Computed values

## bond scission of adsorbed CH3CH2CH that gives CH3CH2C* and H* on ruthenium (0001)
rev-vdW-DF2 results
remark: not checked against measurements
ΔE_rxn (species adsorbed separately): -0.72 eV

## Cu-Cu contact between fcc (001) faces with interfacial O at 7 at/nm², bottom layer named first, in-plane close-packed directions parallel
LAK + Landauer transport results
remark: the same calculation in r2SCAN missed its lab check on sharp joins of pure metals; an idealized interface
specific resistance: 0.904 fΩ m²
mean reflection coefficient for electrons: 50.0 %
Landauer conductance per unit area: 0.5537 ×10¹⁵ S/m²

## H3O⁺-promoted hydrolysis of the Si–N bond of the Si3N4 model cluster Si(NH2)2F-NHSiH3 in water, 1 further explicit water, etchant at 1 mol/L, associative path
r2SCAN-D4/SMD//B3LYP-D4 results
remark: this method missed its lab check; with so few waters the separated reactants lie too high, so the etchant seems too reactive
G(INT3, adduct) − G(separated reactants) at 25 °C: -117.1 kJ/mol
Gibbs free energy of the fourth transition state (Si-N bond cleavage) relative to the separated reactants at 25 °C: -100.4 kJ/mol
product-complex free energy at 25 °C, referenced to the free reactants: -132.8 kJ/mol

## otherwise clean Si(001)-2×1 with rebonded SB steps, reaction Cl* + H* → HCl(g) (recombinative desorption) at the two atoms of the upper terrace's last dimer (Si-Cl and Si-H), 4.73 nm² cell
RPBE//r2SCAN+rVV10 results
remark: not checked against measurements; a structure isn't fully relaxed; its electronic state is in doubt; the steps were kept buckled, though a level form with spins is lower in some methods
reaction energy ΔE before by-product desorption, products adsorbed: 2.34 eV